PET-OMat-S (machine-learned potential) run on TaNbZn2 [P4/mmm] finished: E_f = -0.04 eV/atom
DFT-PBEsol run on As₆CdGe₃MgZn [No. 1] finished: E_f = -0.08 eV/atom
r2SCAN+SOC run on MgTiAuPt [F-43m] finished: E_f = -0.70 eV/atom
OFR2 run on MoNi₃Zn₂ [No. 123] (remark: doubtful: it includes the strain energy of another functional's geometry) finished: E_f = -0.18 eV/atom
MACE-MPA-0 (machine-learned potential) run on AgCuIn₂Se₄ [No. 82] finished: E_f = -0.44 eV/atom
PET-MAD-S 1.6 (machine-learned potential) run on Li2GeSe3 [Imm2] finished: E_f = -0.90 eV/atom
r2SCAN+rVV10 run on SrPbWO6 [P312] finished: E_f = -2.15 eV/atom
SevenNet-0 (machine-learned potential) run on KSr₃Zn₂ [No. 99] finished: E_f = -0.08 eV/atom